{"formula": "Au6BSn2", "sg": "Fm-3m", "xc": "HSE06", "DOS near E_F (about ±0.2 eV) [states/eV per atom]": 0.274}